We ran r²SCAN+rVV10 on the reaction S-S + CH3OH → S-OCH3 + H-S of one molecule with one S-S bond in GeS2 in the amorphous state (reacting bond 2.06 Å long, chosen for a low transition-state energy, attacked atom S bonded to 1 S and 1 Ge, leaving atom S bonded to 1 S and 1 Ge, angle 100° to the bond) (remark: not checked against measurements; a learned potential made the glass) and found that its energy of the molecule beside the bond before it reacts (relative to the free gas and the empty glass) is -0.66 eV. We ran rev-vdW-DF2 on the elementary step SiH3Cl* → SiH2Cl* + H* on the Co/Si-terminated CoSi(100) surface precovered by 0.6 iPr-dad nm⁻² (1.56 nm² cell, iPr-dad: 1,4-diisopropyl-1,4-diazabutadiene) (remark: this method missed its lab check on clean surfaces' barriers; the clean surface's value is doubtful; the clean surface's cell may differ in width) and found that its energy of the transition state less that on the clean surface, both relative to the gas is -0.19 eV. When Al substitutional for Mo at the C11b MoSi2 (211) twin boundary (substitutional at the most compressed Mo site, one solute per 0.85 nm²) is calculated with r2SCAN (remark: not checked against measurements), the segregation energy from a substitutional site in bulk MoSi2 (negative if bound) is -0.52 eV. When the reaction Al(iPr-amd)I* → AlI* + iPr-amd* on Al-terminated Ni2Al3(10-11) (iPr-amd: N,N'-diisopropylacetamidinate) is calculated with r²SCAN+rVV10//rev-vdW-DF2 (remark: this method puts whole depositions too far uphill), the reaction energy (each species adsorbed separately) is -0.16 eV. When polar orthorhombic (Pca21) Hf0.5Zr0.5O2 with Ba on 3.12% of the cation sites and Ta on 6.25% of the cation sites (stress-free, one quasi-random Zr15Hf14Ta2BaO64 cell, uniform polarization reversal through the tetragonal structure) is calculated with r2SCAN (remark: the same calculation in r2SCAN+rVV10 missed its lab check; real films switch at far lower fields), the intrinsic coercive field from the path's steepest slope (forward) is 10.8 MV/cm and the intrinsic coercive field from the path's steepest slope (backward) is 10.2 MV/cm. When one Kr atom in La2Si2O7 in the amorphous state (at one cell's bottleneck, in a ring of 5 La, 1 Si and 6 O atoms, centred 1.79 Å from the nearest atom of the undisturbed glass, closest contact Kr to O 2.61 Å, at the transition state) is calculated with r²SCAN+rVV10 (remark: a learned potential made the glass; bonds of the glass change; the energy may include a settling of the glass; a lower path may be missing), the harmonic wavenumber of the guest with the glass held still (highest mode) is 200 cm-1 and the harmonic wavenumber of the guest with the glass held still (2nd highest mode) is 150 cm-1. We ran LAK on r²SCAN geometries on an O atom (bonded to 3 In and 1 Zn at 1.99 to 2.49 Å) in amorphous indium gallium zinc oxide with an atomic ratio of In:Ga:Zn = 10:1:1 (defect-free, melt-quenched sample 7) (remark: such values missed their lab check; a learned potential made the glass) and found that its quadrupole coupling C_Q of ¹⁷O is 3.53 MHz. When S_O in alpha-quartz SiO2 (charge state 0, C1 symmetry) is calculated with HSE06 at r²SCAN's lattice, the mean distance from S to 2 Si neighbours (for the defect's S) is 2.073 Å. When an In atom (bonded to 5 O; to 4 O without the defect; 2.71 Å from the defect) at interstitial H (charge -1; as a hydroxyl; nearest metals In at 2.4 Å, In at 2.5 Å, Zn at 2.6 Å, In at 2.7 Å and In at 2.8 Å) in amorphous In-Zn mixed oxide with a molar In-to-Zn ratio of 2:1 is calculated with r2SCAN (remark: such values missed their lab check, which had only other elements; a learned potential made the glass; it may ionize in a larger cell; metals trap two of the electrons, and in HSE06 such forms are almost never as stable as charge +1; includes a lasting rearrangement of the glass), the quadrupole coupling C_Q of ¹¹⁵In is 197 MHz and the field-gradient asymmetry η is 0.27. When the reaction Zn(CH3)2(g) → ZnCH3* + CH3* (dissociative adsorption; ZnCH3 goes to the As atom and CH3 to the Ga atom) at two bonded surface atoms (bare Ga and bare As) on bare GaAs(111)A-(2×2) (surface cell area 1.66 nm²) is calculated with r²SCAN+rVV10, the length of the new Zn-As bond in the product is 2.46 Å and the length of the new C-Ga bond in the product is 1.97 Å. When an O atom (bonded to 1 In and 2 Ga at 1.85 to 2.21 Å) in amorphous In-Ga mixed oxide with a molar In-to-Ga ratio of 1:2 (defect-free, melt-quenched sample 8) is calculated with LAK on r²SCAN geometries (remark: such values missed their lab check; a learned potential made the glass), the quadrupole coupling C_Q of ¹⁷O is 4.59 MHz. We ran HISS on P on O's site in beta-Ga2O3 (C2/m) (on the O site with 3 Ga neighbours at a mean 1.87 Å, net spin 1 μB at charge +2 and 0 μB at charge +1, in a metastable form at charge +2) (remark: one charge is never the lowest (negative U); such values missed their lab check) and found that its relaxation energy (charge +2, from the geometry of charge +1) is 1.14 eV, its Huang Rhys factor (charge +2, from the geometry of charge +1) is 30, its effective phonon energy (charge +2, along the +2/+1 configuration coordinate) is 32 meV, its relaxation energy (charge +1, from the geometry of charge +2) is 1.35 eV, its Huang Rhys factor (charge +1, from the geometry of charge +2) is 33 and its effective phonon energy (charge +1, along the +2/+1 configuration coordinate) is 36 meV. We ran BEEF-vdW on rescaled rev-vdW-DF2 geometries on subsurface F_i in Al3Ti(110) (Al termination) (F: 1.4 at./nm², strongest-binding site ≤ 2.15 Å deep) (remark: the same calculation in rev-vdW-DF2 missed its lab check on pure metals) and found that its absorption energy (F taken from gaseous HF minus ½ H2, negative if exothermic) is 0.61 eV and its energy relative to F on the surface is 2.13 eV. We ran r2SCAN on the Mg_Al–Ca_La center in rhombohedral perovskite LaAlO3 (defect charge of 0) (remark: such values missed their lab check) and found that its initial-state O 1s binding-energy shift from the perfect crystal (one atom 3.1 Å from the defect's centre) is -0.16 eV, its initial-state O 1s binding-energy shift from the perfect crystal (one atom 3.2 Å from the defect's centre, the lower in value of 2 sorts there) is -0.34 eV, its initial-state O 1s binding-energy shift from the perfect crystal (one atom 3.2 Å from the defect's centre, the higher in value of 2 sorts there) is -0.05 eV, its initial-state O 1s binding-energy shift from the perfect crystal (one atom 3.3 Å from the defect's centre) is -0.31 eV, its initial-state O 1s binding-energy shift from the perfect crystal (one atom 4.0 Å from the defect's centre) is -0.09 eV and its initial-state O 1s binding-energy shift from the perfect crystal (one atom 4.1 Å from the defect's centre, the lower in value of 2 sorts there) is -0.05 eV. We ran rev-vdW-DF2 on the reaction Mo(CH2CHCH2)Cp(CO)2* → MoCp(CO)2* + CH2CHCH2* on Mo(321) precovered with 6.6 CO per nm² (1.67 nm² surface supercell) (remark: this method missed its lab check on clean surfaces' barriers; the barrier may be far too high, as the path may not begin at the reactant's lowest pose; any barrier to entering the layer is left out; the saddle is mainly another motion than the bond's breaking) and found that its energy of the transition state relative to the gas-phase reactant is -3.07 eV. We ran B3LYP-D4/C-PCM with no outer waters on [TiF2(OH)(H2O)3] in water (octahedrally coordinated, doublet spin state) and found that its O-H bond length of the most positive H is 0.971 Å, its zero-point energy is 233.7 kJ/mol and its coordination number of Ti is 6. We ran HSE06 on the V_In–Sn_In center in zinc-blende InP (lowest formation energy configuration for each q) and found that its change in formation energy at a hydrostatic volume change of -1.5% (charge -2, Fermi level at the valence band top) is -153 meV, its change in formation energy at a hydrostatic volume change of +1.5% (charge -2, Fermi level at the valence band top) is 125 meV, its change in formation energy at -2% biaxial strain in the (001) plane in the most favourable orientation (charge -2, Fermi level at the valence band top) is -368 meV, its change in formation energy at +2% biaxial strain in the (001) plane in the most favourable orientation (charge -2, Fermi level at the valence band top) is -138 meV, its change in formation energy at -1% strain under uniaxial stress along [110] in the most favourable orientation (charge -2, Fermi level at the valence band top) is -152 meV and its change in formation energy at +1% strain under uniaxial stress along [110] in the most favourable orientation (charge -2, Fermi level at the valence band top) is -34 meV. When Y_Si in niobium silicide NbSi2 (P6_222, hexagonal) is calculated with r2SCAN, the Bader charge of Y is 1.35 e, the magnetic moment of Y is 0 μB, the relaxation volume is 16.4 Å³, the shortest Y-Si distance is 2.74 Å and the shortest Y-Nb distance is 2.80 Å. When a gain peak (mostly the O-H stretch of hydrogen-bonded OH bonded to two Hf) in the infrared difference spectrum (after less before, reacting groups only, field normal to the surface, 20 cm-1 line width) of the step O-H* + ZrCl4 → O-ZrCl3* + HCl on HfO2(-111) (monoclinic, hydroxylated, terminal OH 2.3/nm², bridging OH 2.3/nm²) (1.3 nm² supercell) is calculated with r²SCAN+rVV10 (remark: such values missed their lab check in r2SCAN+rVV10; the product may have lower forms), the harmonic wavenumber is 3073 cm-1. When a C atom (in C12H30N4W; bonded to N and 3 C; one of 2 alike) of reacted W(NtBu)2(NMe2)2 (split into C10H24N3W (on N and Ta) and C2H6N (on Ta)) on bare cubic TaN(100), distorted (coverage 0.65 per nm²) is calculated with r²SCAN on r²SCAN+rVV10 geometries (remark: the thin slab distorts; the surface is metastable, as it has a lower form; other products may be lower; the hole is probably overscreened in this small cell), the Bader charge of C (with the core hole, counting its charge) is -0.65 e and the adsorbate's gain of Bader electrons with the core hole (which overstates the charge transfer) is 0.59. When an O atom (of a hydroxyl; neighbours Ga at 2.18 Å (which has 6 O), In at 2.22 Å (5 O), In at 2.45 Å (6 O); H at 0.967 Å; 0.97 Å from the defect) at an O vacancy holding two H (charge +2; as one H on metal and a hydroxyl; the missing O was bonded to 2 In and 1 Ga; nearest metals Ga at 1.9 Å, In at 2.2 Å, In at 2.2 Å, In at 3.4 Å and In at 3.7 Å) in amorphous In-Ga mixed oxide with a molar In-to-Ga ratio of 2:1 is calculated with r2SCAN (remark: such values missed their lab check; a learned potential made the glass), the quadrupole coupling C_Q of ¹⁷O is -6.54 MHz and the field-gradient asymmetry η is 0.49. We ran RPBE ΔSCF on r²SCAN+rVV10 geometries on a Cl atom (in Cl3Si; bonded to Si, and to Pd of the surface) of reacted SiCl4 (split into Cl3Si (on Pd) and Cl (on Pd)) on adsorbate-free Pd (111) facet (adsorbate coverage of 0.95 per nm²) (remark: not checked against measurements; other products may be lower) and found that its core-level Cl 2p3/2 binding-energy shift (relative to Cl bonded to Si in gaseous SiCl4, after adding the adsorbate-free surface's work function) is -3.27 eV. When the reaction AsCl3(g) → AsCl2* + Cl* (dissociative adsorption) at neighbouring atoms of two dimers in one row (bare Si and bare Si) on H-terminated Si(001)-(2×1) except at the reaction site (surface cell area 2.36 nm²) is calculated with r²SCAN+rVV10 (remark: this method missed its lab check on barriers; no saddle was found; the barrier from the intact adsorbed state is unknown), the activation barrier (from the start of the path) is 0.00 eV. We ran CCSD(T)//ωB97X-D3(BJ) on the gas-phase reaction e + TiCl4(PH3) → PH3⁺ + TiCl4 + 2e (remark: not checked against measurements; some of this molecule's thresholds have a large triples correction) and found that its thermochemical threshold energy at 0 K is 9.96 eV. When an In atom (neighbours O at 2.02, 2.07, 2.18, 2.22, 2.30 and 2.50 Å; nearest metal In at 3.00 Å) in amorphous indium gallium zinc oxide with an atomic ratio of In:Ga:Zn = 3:2:1 (defect-free, melt-quenched sample 5) is calculated with r²SCAN ΔSCF (remark: not checked against measurements; a learned potential made the glass), the core-level In 3d binding-energy shift (relative to its element's mean in the defect-free film) is -0.10 eV. When substitutional Sc at the Al site 2.2 Å below the Al/Ir-terminated IrAl(110) surface is calculated with rev-vdW-DF2 (remark: this method missed its lab check on pure metals), the substitution energy (Sc taken from solid Sc, Al returned to solid Al) is -0.11 eV and the segregation energy (from the like site 4.4 Å deep, negative if this site is favored) is 0.01 eV. When GaN (P63mc) with Ti on 6.25% of the Ga sites (2.7×10²¹ cm⁻³) (periodic array of neutral dopants, at the undoped r2SCAN lattice, site symmetry m, no spin-orbit coupling) is calculated with TASK on r²SCAN geometries (remark: not checked against measurements; another form is close in energy, and other methods may prefer it; one dopant per cell can't show mixed charge states; dopant states pin the Fermi level, so the carrier count is an estimate), the number of free electrons per dopant is 0.06. When the Sr_Zr–Nb_Zr center in baddeleyite (ZrO2) (lowest formation energy configuration for each q) is calculated with HSE06 (remark: the pair may not be bound; the supercell may bias an open shell's anisotropy; not checked against measurements), the transition level above the valence band top at a hydrostatic volume change of -1.5% (-2/-3) is 4.986 eV, the transition level above the valence band top at a hydrostatic volume change of +1.5% (-2/-3) is 4.819 eV, the transition level above the valence band top at +2% biaxial strain in the (001) plane (-2/-3) is 4.736 eV, the transition level above the valence band top at -1% strain under uniaxial stress along [100] (-2/-3) is 4.949 eV and the transition level above the valence band top at +1% strain under uniaxial stress along [100] (-2/-3) is 4.840 eV. We ran HSE06 on r²SCAN geometries on an In atom (neighbours O at 2.07, 2.09, 2.13, 2.15 and 2.26 Å; nearest metal Zn at 3.16 Å; 4.34 Å from the defect) at an O vacancy holding one H (charge 0; as H on metal; the missing O was bonded to 2 In and 2 Ga; nearest metals Ga at 2.0 Å, In at 2.1 Å, Ga at 2.2 Å, In at 2.2 Å and Zn at 3.4 Å) in amorphous indium gallium zinc oxide with an atomic ratio of In:Ga:Zn = 2:3:1 (remark: a learned potential made the glass; it may ionize in a larger cell; this form is never the stable one in HSE06) and found that its net s spin on the atom (in its PAW sphere) is 0.006 electrons, its net p spin on the atom (in its PAW sphere) is 0.000 electrons and its net d spin on the atom (in its PAW sphere) is 0.000 electrons. We ran r2SCAN on an Pd atom inserted into amorphous Ni55W45 (inserted into the largest voids, then relaxed, average over sites) (remark: this method missed its lab check; a learned potential made the glass; other atoms move most in some hops; single hops understate the barrier to diffusion) and found that its barrier of the easiest single hop is 2.29 eV. When anatase TiO2 with 1 Zn for Ti and 2 F for O in 16 formula units (lowest arrangement found, stress-free, space group P-4m2, the ideal anatase cell's axes a ≤ b) is calculated with PBEsol on r²SCAN+rVV10 geometries (remark: not checked against measurements), the mean Born effective charge of Ti along a is 6.23 e, the mean Born effective charge of Ti along b is 6.23 e, the mean Born effective charge of Ti along c is 5.69 e, the mean Born effective charge of Zn along a is 2.93 e, the mean Born effective charge of Zn along b is 2.93 e and the mean Born effective charge of Zn along c is 2.41 e. We ran optB86b-vdW on r²SCAN geometries on Ca_Mo in molybdenum carbide MoC (P-6m2, hexagonal) (remark: not checked against measurements) and found that its solution energy (against bulk Ca and bulk Mo) is 4.94 eV.